formula & space group & system & functional & largest local spin magnetic moment μ$_{spin}$ [μ_B] \\
\hline
LiMn$_{3}$O$_{6}$ & Cm, #8 & - & PBE+U & 3.840 \\
InCr3O4Cl4 & - & sheet, +1.5% biaxial strain in its plane & HSE06 hybrid DFT & 2.929 \\